Simulation summary

crystal	case	method	remark	free energy of the product complex with respect to the isolated reactants at 25 °C [kJ mol⁻¹]
Si–Si bond breaking by HF attack on SiH2(OH)-SiF3 in water (cluster model for Si)	1 M etchant, 3 more waters treated explicitly, associative channel	ωB97M-V/C-PCM//B3LYP-D4	this method missed its lab check	-110.1
the aqueous cleavage of the Si-N bond of Si(NH2)F2-NH2 (a cluster model of silicon nitride) by OH⁻	3 further explicit waters, etchant at 1 mol/L, associative path	LC-ωPBE-D3(BJ)/SMD//B3LYP-D4	this method missed its lab check	-73.1
aqueous-phase attack of the HF2⁻ ion that cleaves the Si–N bond of Si(OH)3-N(SiH3)2 (a cluster representing silicon nitride)	1 M etchant, 3 more waters treated explicitly, associative channel	ωB97M-V/C-PCM//B3LYP-D4	this method missed its lab check	-27.5
the aqueous cleavage of the Ge-Si bond of Ge(SiH3)(OH)2-SiH3 (a cluster model of SiGe) by NH2O⁻	3 further explicit waters, etchant at 1 mol/L, associative path	ωB97M-V/SMD//B3LYP-D4	this method missed its lab check	-24.5
hydrolytic scission of the Si–N linkage of Si(NH2)3-NHSiH3, a molecular model of silicon nitride, facilitated by F⁻ in aqueous medium	1 M etchant, 3 more waters treated explicitly, associative channel	PBE0-D3(BJ)/SMD//B3LYP-D4	this method missed its lab check	-17.6
Si-O bond hydrolysis (Hf silicate cluster: Si(OH)3-OHf(OH)3, acid: H3O⁺, solvent: water)	1 M etchant, 3 more waters treated explicitly, associative channel	r2SCAN-D4/SMD//B3LYP-D4	this method missed its lab check; includes the metal's uptake of water; the metal may hold too few waters; forms with a further bridge, which can be much lower, were left out	-37.6
the aqueous cleavage of the Ge-O bond of GeCl2(OH)-OGeH3 (a cluster model of GeO2) by HF2⁻	3 further explicit waters, etchant at 1 mol/L, associative path	r2SCAN-D4/SMD//B3LYP-D4	this method missed its lab check	-12.7
breaking of the Ge–H bond in Ge(OH)3-H by aqueous OH⁻	1 M etchant, 3 more waters treated explicitly, associative channel	r2SCAN-D4/SMD//B3LYP-D4	this method missed its lab check	-23.6
aqueous Si-Ge scission with NH2O⁻ as the etching species (Si(GeH3)(OH)2-GeH3 cluster for SiGe)	1 M etchant, 3 more waters treated explicitly, associative channel	LC-ωPBE-D3(BJ)/SMD//B3LYP-D4	this method missed its lab check	-90.9
aqueous Ge–Si oxidation reaction between H2O2 and the Ge(SiH3)(OH)2–SiH3 molecular cluster model of SiGe	microsolvated by 3 additional H2O, c(etchant) = 1 mol/L, oxidation in multiple steps	DLPNO-CCSD(T)/CBS//B3LYP-D4 plus ωB97M-V/SMD solvation	this method missed its lab check	-446.3
aqueous Si–O hydrolysis (cluster: Si(OSiH3)2F-OSiH3, model for: SiO2, reagent: H2O, assisting species: H2SO4)	microsolvated by 3 additional H2O, c(preassociated etchant) = 1 mol/L, associative path	PBE0-D3(BJ)/SMD//B3LYP-D4	this method missed its lab check	39.5
HF2⁻-induced Si–Si bond breaking in water at a Si(OH)2-Si edge position of the H-passivated Si10 cage mimicking Si(100)	1 M etchant, 3 more waters treated explicitly, associative channel	PBE0-D3(BJ)/SMD//B3LYP-D4	this method missed its lab check	-56.7
splitting of In(OH)2(H2O)-OIn(OH)2(H2O) (In2O3 model cluster) at the In–O bond by H2O2 (its O–O bond remaining unbroken) under aqueous conditions	3 additional explicit water molecules, 1 M etchant, pathway in which the metal first binds the incoming group	ωB97M-V/C-PCM//B3LYP-D4	this method missed its lab check; includes the metal's uptake of water; the metal may hold too few waters; forms with a further bridge, which can be much lower, were left out	-11.3
aqueous cleavage of the Hf-O bond of Hf(OH)3-OTi(OH)3 (a cluster model of doped or mixed HfO2) by H2O2 (keeping its O-O bond)	3 additional explicit water molecules, 1 M etchant, pathway in which the metal first binds the incoming group	ωB97M-V/C-PCM//B3LYP-D4	this method missed its lab check; includes the metal's uptake of water; the metal may hold too few waters; forms with a further bridge, which can be much lower, were left out	-37.3
the aqueous cleavage of the Si-N bond of Si(NHSiH3)(NH2)2-NH2 (a cluster model of silicon nitride) by acid hydrolysis with H3O⁺	3 further explicit waters, etchant at 1 mol/L, associative path	ωB97M-V/SMD//B3LYP-D4	this method missed its lab check	-116.1
aqueous cleavage of the Ge-Ge bond of Ge(OGeH3)3-GeH3 (a cluster model of germanium under its native oxide) by OH⁻	1 M etchant, 3 more waters treated explicitly, associative channel	PBE0-D3(BJ)/SMD//B3LYP-D4	this method missed its lab check	11.4
aqueous cleavage of the Si-O bond of Si(OH)3-OH by HF with acetic acid	microsolvated by 3 additional H2O, c(preassociated etchant) = 1 mol/L, associative path	LC-ωPBE-D3(BJ)/SMD//B3LYP-D4	this method missed its lab check	-0.8
the aqueous cleavage of the Si-N bond of Si(NH2)3-NHCH3 (a cluster model of SiCN) by water (helped by H3PO4)	3 further explicit waters, etchant at 1 mol/L, associative path	r2SCAN-D4/SMD//B3LYP-D4	this method missed its lab check	-155.0
aqueous-phase breaking of the Ge-H bond of Ge(OH)3-H by the F⁻ ion	1 M etchant, 3 more waters treated explicitly, associative channel	PBE0-D3(BJ)/SMD//B3LYP-D4	this method missed its lab check	8.6
aqueous-phase scission of the silicon–germanium bond in Si(GeH3)2F-GeH3 (a molecular model for SiGe) by the F⁻ ion	1 M etchant, 3 more waters treated explicitly, associative channel	PBE0-D3(BJ)/SMD//B3LYP-D4	this method missed its lab check	-46.2
aqueous cleavage of the Si-N bond of Si(NH2)3-NH2 (a cluster model of silicon nitride) by HO2⁻ (keeping its O-O bond)	1 M etchant, 3 more waters treated explicitly, associative channel	DLPNO-CCSD(T)/CBS//B3LYP-D4 plus ωB97M-V/SMD solvation	this method missed its lab check	-31.2
Si-Si bond cleavage in SiH2(OH)-SiH2OH (a cluster model of silicon) by OH⁻ in aqueous solution	1 M etchant, 3 more waters treated explicitly, associative channel	ωB97M-V/C-PCM//B3LYP-D4	this method missed its lab check	-154.8
Si-Si bond hydrolysis (Si cluster model: SiH(SiH3)2-SiH3, assisting ion: F⁻, solvent: water)	1 M etchant, 3 more waters treated explicitly, associative channel	PBE0-D3(BJ)/SMD//B3LYP-D4	this method missed its lab check	-7.7
aqueous oxidation of the Si-Si bond of SiH2-SiH2 in the ring SiH2(SiH2)3 (a cluster model of amorphous silicon) by HO2⁻	microsolvated by 3 additional H2O, c(etchant) = 1 mol/L, oxidation in multiple steps	ωB97M-V/SMD//B3LYP-D4	this method missed its lab check	-538.0
the aqueous cleavage of the Ga-Sb bond of Ga(OH)2(H2O)-SbH2 (a cluster model of GaSb) by H3PO4	3 further explicit waters, etchant at 1 mol/L, a path on which the metal first binds the new group	LC-ωPBE-D3(BJ)/SMD//B3LYP-D4	this method missed its lab check; includes the metal's uptake of water; the metal may hold too few waters	-23.6
aqueous HO2⁻ etch step that breaks the Si-Ge bond of the SiGe model cluster Si(GeH3)(OH)2-GeH3 but not the etchant's O-O bond	1 M etchant, 3 more waters treated explicitly, associative channel	LC-ωPBE-D3(BJ)/SMD//B3LYP-D4	this method missed its lab check	-78.5
aqueous cleavage of the Si-O bond of Si(OPO(OH)2)(OSiH3)2-OSiH3 (a cluster model of SiO2) by acid hydrolysis with H3O⁺	1 M etchant, 3 more waters treated explicitly, associative channel	PBE0-D3(BJ)/SMD//B3LYP-D4	this method missed its lab check; probably too high, as the hydronium must stay beside the bond	19.1
aqueous Si-O scission with HF2⁻ as the etching species (Si(OSiH3)3-OH cluster for SiO2)	1 M etchant, 3 more waters treated explicitly, associative channel	DLPNO-CCSD(T)/CBS//B3LYP-D4 plus ωB97M-V/SMD solvation	this method missed its lab check	1.6
aqueous cleavage of the Si-Si bond of SiH(OH)-SiH2 in the ring SiH(OH)(SiH2)3 (a cluster model of amorphous silicon) by OH⁻	1 M etchant, 3 more waters treated explicitly, associative channel	r2SCAN-D4/SMD//B3LYP-D4	this method missed its lab check	-147.6
aqueous-phase hydrolysis by H2O of the Si–N bond of the SiO_xN_y model cluster Si(OSiH3)(NH2)2-NHSiH3	associative mechanism, in pure water, 3 extra water molecules treated explicitly	ωB97M-V/C-PCM//B3LYP-D4	this method missed its lab check	-19.3
aqueous Si(SiH3)F2-H + HF2⁻ reaction (Si-H cleavage, Si cluster model)	1 M etchant, 3 more waters treated explicitly, associative channel	ωB97M-V/SMD//B3LYP-D4	this method missed its lab check	-119.1
the aqueous cleavage of the In-Sb bond of In(OH)2(H2O)-SbH2 (a cluster model of InSb) by H3PO4	3 further explicit waters, etchant at 1 mol/L, a path on which the metal first binds the new group	LC-ωPBE-D3(BJ)/SMD//B3LYP-D4	this method missed its lab check; includes the metal's uptake of water; the metal may hold too few waters	2.2